DFT results

Task: estimate the r2SCAN+U result for Y$_{2}$V$_{2}$O$_{7}$ in P$\bar{1}$, #2 (at T = 600 K).
Answer: frequency below which heat is carried (50%) 59 cm-1 and frequency below which heat is carried (90%) 175 cm-1

Q: What does r2SCAN give for ScRu$_{6}$P$_{4}$ in P$\bar{6}$m2, #187?
A: The rms displacement at 298 K (Sc, c) is 0.075 Å, the rms displacement at 298 K (Sc, perpendicular to c) is 0.096 Å, the rms displacement at 298 K (Ru, c) is 0.060 Å, the rms displacement at 298 K (Ru, perpendicular to c) is 0.061 Å, the rms displacement at 298 K (P, c) is 0.062 Å and the rms displacement at 298 K (P, perpendicular to c) is 0.062 Å.